We ran rev-vdW-DF2 on an O$_{2}$ adsorbate on γ-phase TiAl(110) with Al termination (remark: this method missed its lab check on binding energies; a stray imaginary mode, so a lower structure may lie near; some starts fell apart, so it may be short-lived) and found that its Gibbs adsorption energy within the harmonic approximation at 200 °C and 10 Pa is -0.88 eV, its Gibbs adsorption energy within the harmonic approximation at 300 °C and 10 Pa is -0.65 eV and its Gibbs adsorption energy within the harmonic approximation at 400 °C and 10 Pa is -0.43 eV. When the gas-phase dissociation Pd(allyl)F → Pd(allyl) + F is calculated with ωB97M-V//ωB97X-D3(BJ) (remark: not checked against measurements), the bond dissociation energy (BDE) at 0 K is 4.32 eV. We ran CCSD(T)//ωB97X-D3(BJ) on the gas-phase dissociative electron attachment e⁻ + RuF(CO)2 → RuF(CO)⁻ + CO (remark: not checked against measurements) and found that its thermodynamic energy threshold E$_{thr}$ at 0 K is -0.13 eV. We ran LAK on r2SCAN geometries on an O atom (bonded to 2 In and 1 Ga; 3.91 Å from the defect) at interstitial H (charge -1; as a hydroxyl; nearest metals Ga at 2.5 Å, In at 2.6 Å, Ga at 2.7 Å, In at 2.7 Å and In at 3.5 Å) in In-Ga-O in the amorphous phase (In:Ga at. ratio 1:2) (remark: such values missed their lab check; a learned potential made the glass; metals trap two of the electrons, and in HSE06 such forms are almost never as stable as charge +1; includes a lasting rearrangement of the glass) and found that its NQCC C_Q for ¹⁷O is 6.45 MHz. When an Au atom occupying a Si lattice site (Au$_\text{Si}$) in β-silicon nitride (spin state with total moment 0 μB for defect charge -1 and 1 μB for defect charge -2, metastable form of the defect at charge -1) is calculated with DD-r2SCAN (remark: a lower electronic state was found; such values missed their lab check), the lattice relaxation energy in charge state -1, starting from the relaxed structure of charge state -2 is 0.69 eV, the dimensionless Huang–Rhys coupling constant S for the defect relaxing in charge state -1 from its charge -2 geometry is 25, the effective harmonic phonon energy of the q = -1 potential energy curve in the -1/-2 configuration coordinate diagram is 21 meV, the lattice relaxation energy in charge state -2, starting from the relaxed structure of charge state -1 is 0.70 eV, the dimensionless Huang–Rhys coupling constant S for the defect relaxing in charge state -2 from its charge -1 geometry is 26 and the effective harmonic phonon energy of the q = -2 potential energy curve in the -1/-2 configuration coordinate diagram is 20 meV. We ran r²SCAN on an In atom (neighbours O at 2.00, 2.01, 2.11, 2.35 and 2.58 Å; nearest metal In at 3.36 Å; 4.61 Å from the defect) at an O vacancy (charge +1; the missing O was bonded to 3 Ga; nearest metals Ga at 1.9 Å, Ga at 1.9 Å, Ga at 2.2 Å, Ga at 2.9 Å and Zn at 3.4 Å) in amorphous InGaZnO$_{4}$ generated with a cooling rate of 3 K/ps (remark: not checked against measurements; a learned potential made the glass; this method's Ga and In couplings were 30 to 70% too small in two measured radicals; the isotropic part lacks core polarization; this form is never the stable one in HSE06) and found that its ¹¹⁵In isotropic hyperfine coupling constant is -20.3 MHz, its smallest-magnitude principal value of the ¹¹⁵In hyperfine tensor is -19.5 MHz, its principal hyperfine parameter A$_{ii}$ of ¹¹⁵In (second largest in magnitude) is -20.5 MHz and its principal value of A(¹¹⁵In) with the largest magnitude is -20.9 MHz. When an O atom (bonded to 1 In, 1 Ga and 1 Zn; 3.74 Å from the defect) at interstitial H (charge -1; as H on metal; nearest metals Zn at 1.7 Å, Ga at 1.7 Å, Ga at 3.1 Å, Ga at 3.4 Å and Zn at 3.5 Å) in amorphous In-Ga-Zn oxide (In:Ga:Zn = 2:2:1) is calculated with r²SCAN (remark: such values missed their lab check; a learned potential made the glass; usually not the lowest form at this charge), the NQCC C_Q for ¹⁷O is 6.01 MHz and the η (EFG) is 0.66. We ran optB88-vdW//rev-vdW-DF2 on the reaction AlH(CH3)Cl* → AlH(CH3)* + Cl* on Al/Ir-terminated IrAl(110) (remark: this method puts whole depositions too far uphill; a bond is so stretched that an adsorbate may be little more than its pieces) and found that its ΔE of reaction with adsorbates at infinite separation is 0.31 eV. We ran DD-PBE0 on N on O's site in amorphous In-Zn oxide (In:Zn = 1:5) (at an O site originally bonded to Zn at 2.02 Å, Zn at 2.04 Å, Zn at 2.05 Å, In at 2.30 Å, Fermi level at the conduction band minimum, against ½N2 and ½O2) (remark: a learned potential made the glass; not checked against measurements, and a related check on crystals missed; one site in one model) and found that its charged-state formation energy (q = +1) is 5.21 eV and its charged-state formation energy (q = -1) is 3.50 eV. We ran r2SCAN-D4//ωB97X-D3(BJ) on the gas-phase dissociation Pd(allyl)(NH2) → Pd(NH2) + allyl (remark: not checked against measurements) and found that its bond dissociation energy (BDE) at 0 K is 2.85 eV. When AlEt3 adsorbed on bare TiN(111), ending in Ti (coverage 1.08 per nm², reacted: split into AlC2H5 (on Ti), C2H2 (on Ti), 4 × H (on Ti) and C2H4 (on Ti), 2 Al-C and 4 C-H bonds opened) is calculated with rev-vdW-DF2 (remark: the same calculation in r2SCAN+rVV10 missed its lab check; counts from the monomer, though the vapour can be largely dimers; other products may be lower), the energy change on reactive adsorption of the gas-phase molecule (negative if exothermic) is -8.91 eV. When the reaction Si2Cl6 → Si2Cl5* + Cl* at a full inhibitor layer of butanethiol (bound by BuSH → C4H9* + S* + ½ H2; 2.7 per nm²) on clean W(110) surface (cell footprint 1.48 nm², gas pressure set to 10 Pa) is calculated with transition-state theory on r2SCAN+rVV10 (remark: not checked against measurements; an unconfirmed saddle; with estimated vibrations), the Arrhenius activation energy of the reaction from the adsorbed state at 400 °C is 1.07 eV, the lg(A/s⁻¹) for the forward reaction of the adsorbed reactant, T = 400 °C is 12.4, the lg(k/s⁻¹) for the reaction starting from the adsorbed state, 400 °C is 4.4, the decadic logarithm of the reverse reaction rate constant, k in s⁻¹, at 400 °C is 7.9 and the log10 of the one-way (forward) rate per site in s⁻¹ at 400 °C, with no reverse reaction is -4.5. When gaseous HfCl3(StBu) (name: (tert-butanethiolato)trichlorohafnium) is calculated with binary-encounter-Bethe (BEB) theory on Hartree-Fock orbitals with an ωB97M-V threshold (remark: not checked against measurements; Hartree-Fock's electronic state may differ from DFT's), the total electron ionization cross section at 70 eV is 25.8 Å², the total electron ionization cross section at 100 eV is 25.0 Å², the total electron ionization cross section at 200 eV is 19.6 Å², the total electron ionization cross section at 500 eV is 11.3 Å² and the total electron ionization cross section at 1000 eV is 6.84 Å². We ran RPBE//r2SCAN+rVV10 on the reaction GeH4(g) → GeH3* + H* (dissociative adsorption) at the two atoms of one dimer (bare Si and bare Si) on clean Ge(001)-2×1, with its top layer of Si (2.56 nm² cell) (remark: r2SCAN+rVV10 missed its lab check on barriers) and found that its energy barrier measured from the adsorbed state is 0.20 eV, its TS energy vs. separated reactants is 0.30 eV, its reverse activation barrier E$_{a}$(rev) is 2.06 eV and its overall energy barrier (largest rise from any state to a later one) is 0.30 eV. We ran detailed balance with unit sticking on optB88-vdW//rev-vdW-DF2 on adsorbed TiI3 on the Si termination of C49-TiSi2(021) (indexed with a < c < b) (remark: the same calculation in rev-vdW-DF2 missed its lab check on binding energies) and found that its base-10 logarithm of the desorption rate constant in s⁻¹ at 200 °C is -11.5, its base-10 logarithm of the desorption rate constant in s⁻¹ at 300 °C is -6.4 and its base-10 logarithm of the desorption rate constant in s⁻¹ at 400 °C is -2.8. We ran r²SCAN on an O atom (bonded to 4 In; 3.37 Å from the defect) at interstitial H (charge +1; as a hydroxyl; nearest metals In at 2.5 Å, In at 2.6 Å, In at 2.7 Å, In at 2.9 Å and In at 3.0 Å) in In-Zn-O in the amorphous phase (In:Zn at. ratio 5:1) (remark: not checked against measurements; a learned potential made the glass; without the cell's charged background, about 0.2 eV higher per unit of positive charge; with the core hole its sign may differ) and found that its O 1s binding energy shift in the initial-state approximation, relative to the O mean in the pristine film is 0.40 eV and its change in the atom's initial-state O 1s binding energy on introducing the defect is 0.00 eV. When a surface N atom (bonded to 3 Al, and to C of the adsorbate; level with the adsorbate-free surface's top heavy atom) beside intact adsorbed acetic acid on clean AlN(10$\bar{1}$0) surface (surface coverage 1.08 nm⁻²) is calculated with r2SCAN on r2SCAN+rVV10 geometries (remark: at best metastable, as a reacted form is lower), the Bader charge on N in the ground state is -1.95 e and the Bader charge of N with the core hole (hole charge included) is -1.53 e. We ran transition-state theory on optB88-vdW//r2SCAN+rVV10 on the reaction O-[C3H9Si]* + Hf(MeCp)2Me2 → O-Hf(MeCp)2Me* + [C3H9Si]Me (Hf(MeCp)2Me2 = dimethylbis(methylcyclopentadienyl)hafnium) at a full inhibitor layer of (dimethylamino)trimethylsilane (bound by SiMe3(NMe2) + H* → SiC3H9* + C2H7N; 2.8 per nm²) on a-SiO$_{2}$ (4.1 OH/nm²) (cell footprint 1.45 nm², gas pressure set to 10 Pa) (remark: not checked against measurements; a higher saddle may lie on the way; one patch of a glass that a learned potential made; the slab has a lower form; with estimated vibrations) and found that its log10 of the site-normalized net reaction rate in s⁻¹ at 150 °C, with competing channels neglected is -29.7, its log10 of the site-normalized net reaction rate in s⁻¹ at 250 °C, with competing channels neglected is -24.4 and its log10 of the site-normalized net reaction rate in s⁻¹ at 350 °C, with competing channels neglected is -20.9. We ran RPBE on rescaled r2SCAN geometries on a freestanding 0.33 nm (100) film of TiSi (titanium monosilicide) (Pnma) (4 atomic layers thick, Ti surface and Si subsurface layers on each side, 0.86 Å apart before relaxation) and found that its Fermi-level DOS per atom is 0.428 states/(eV atom). We ran HSE06-D3(BJ)//r2SCAN+rVV10 on the reaction O-H* + ZrCl4 → O-ZrCl3* + HCl (first ligand exchange) on hydroxylated monoclinic HfO2(001), with 7.6 bridging OH per nm² (lateral cell size 1.06 nm²) (remark: r2SCAN+rVV10 missed its lab check on barriers; a higher saddle may lie on the way; a lower path may exist) and found that its reaction barrier with respect to the adsorbed initial state is 1.27 eV, its energy of the transition state with respect to the infinitely separated reactants is -1.85 eV, its E$_{a}$,rev (from adsorbed products) is 0.54 eV and its overall activation energy (maximum energy increase from any state to any later state, including desorption) is 1.35 eV. We ran r²SCAN on Cl substitution for Al at the coincidence-lattice interface between RhAl(110) and O-terminated α-quartz SiO$_{2}$(0001) (substituting for Al 0.4 Å from the interface plane, towards the SiO2, one solute atom per 1.25 nm², matched at 10:6 surface cells, rotated by 0°, SiO2 strained by 0.9% and -1.1%) (remark: not checked against measurements; an idealized interface, with no sites tried inside the SiO2; the partner has distorted; a lower structure may exist; a lower, rearranged form isn't counted; the solute relaxes over 1 Å off that site) and found that its energy of the segregated solute minus that of the solute on a substitutional site in bulk RhAl is -2.42 eV. When a Si dangling bond backed by two O and one Si near the SiO$_{2}$/Si(110) interface (1.4 Å into the amorphous SiO2 from interface 1, total charge 0, reaction: Si• + H2O → Si-OH + H) is calculated with LC-ωPBE (remark: one path at one site in one model; the released atom ends up bonded, not free; an end point may not be fully relaxed; not checked against measurements), the E$_{FS}$ − E(DB⁰) − E(H$_{2}$O, gas) is -0.57 eV. When Σ3 (33$\bar{1}$)/(1 1 13)[1$\bar{1}$0] ATGB in fcc Al is calculated with RPBE (remark: the same calculation in r2SCAN missed its lab check; a lower structure may exist), the σ$_{GB}$ (grain boundary energy) is 0.319 J m-2. We ran PBE0-D3(BJ)//ωB97X-D3(BJ) on the gas-phase dissociative ionization e⁻ + nacnac → CH3NCCHC(CH3)NCH3 + CH3⁺ + 2 e⁻ (parent molecule: the neutral radical of the N,N'-dimethyl-2,4-pentanediiminato ligand) (remark: not checked against measurements) and found that its thermodynamic energy threshold E$_{thr}$ at 0 K is 11.78 eV. We ran PBE0-D3(BJ)/SMD//B3LYP-D4 on Si-C bond breaking by NH$_{2}$O⁻ in the water-solvated SiF$_{3}$-CH$_{3}$ cluster model of a low-permittivity organosilicate (3 extra explicit H2O, [etchant] = 1 M, associative pathway) (remark: this method missed its lab check) and found that its effective activation Gibbs energy at 25 °C (maximum rise above the lowest preceding minimum, reactants included) is 131.6 kJ/mol and its log10 of the per-bond transition state theory rate in s⁻¹ at 25 °C in 1 M etchant is -10.3. We ran HISS on an O vacancy with added 2 H near the interface of amorphous HfO2 on amorphous SiO2 (0.3 Å into the amorphous HfO2 from interface 1) (remark: one site in one model; a metastable level in HSE06; the passivant doesn't stay bonded at the defect; a nearby site is lower; a lower state of another sort isn't counted; an unsure charge correction; the same calculation in HSE06 missed its lab check) and found that its ε(+4/+3) − E$_{VBM}$, a-HfO$_{2}$ is 4.86 eV. We ran harmonic transition-state theory on rev-vdW-DF2 on Al(CH$_{3}$)$_{3}$* + CuCl* → Al(CH$_{3}$)$_{3}$Cl* + Cu* on θ-CuAl$_{2}$(001) (Al termination) (remark: this method missed its lab check on barriers; the surface itself rearranges) and found that its log10(k$_{rev}$/s⁻¹) at 300 °C, per site at unit coverages is 10.2. When the aqueous conversion of [Zr(H3SiO4)(OH)3(H2O)2] (distorted octahedral, singlet, ligand bound by 1 O, protonated at O ×3) to [Zr(H3SiO4)(OH)3(H2O)3] (capped trigonal prismatic, singlet, ligand bound by 1 O, protonated at O ×3) (balanced by liquid water; ligand, in any protonation state: silicate) is calculated with PBE0-D3(BJ)/SMD//B3LYP-D4 with no outer waters (remark: not checked against measurements), the standard Gibbs free energy change at 25 °C is 45.9 kJ/mol. When the reaction Rh(C2H4)2(Cp)* → Rh(C2H4)2* + (Cp)* on Si-terminated MnP-type RhSi(011) (axes b < a < c) is calculated with harmonic transition-state theory on RPBE//rev-vdW-DF2 (remark: DFT didn't follow the whole path; the saddle is mainly another motion than the bond's breaking; the reactant is unbound in this method, so this means little), the log10 of the rate constant of the forward reaction in s⁻¹ at 200 °C is 5.4, the log10 of the rate constant of the forward reaction in s⁻¹ at 300 °C is 6.8 and the log10 of the rate constant of the forward reaction in s⁻¹ at 400 °C is 7.8. When the removal of one surface atom as H2O(g) on (111)-oriented bixbyite In$_{2}$O$_{3}$ fluorinated to 3.4 bridging F per nm² and then covered with 3.4 adsorbed HF per nm² (A = 1.78 nm² per surface cell) is calculated with rev-vdW-DF2//r2SCAN+rVV10 (remark: not checked against measurements; a rebuilt layer, which a real surface needn't reach; an upper bound), the removal energy at the easiest site found, with any ligands taken from the surface is 1.22 eV. We ran r2SCAN+rVV10 on the reaction Si-O + HF → Si-F + H-O of one molecule with one Si-O bond in organosilicate glass (SiCOH) with CH2 as a quarter of its bridges (modelled as Si32C16O48H32) (lowest found in a search over such bonds) (remark: this method missed its lab check on reaction energies; the glass is a bond-switching model) and found that its E(product) − E(empty glass) − E(free molecule) is -0.65 eV. When the elementary step CH$_{2}$C(CH)O* + O* → CH$_{2}$C(C)O* + OH* on Ru(0001) is calculated with rev-vdW-DF2 (remark: not checked against measurements), the ΔE of reaction with adsorbates at infinite separation is 0.46 eV.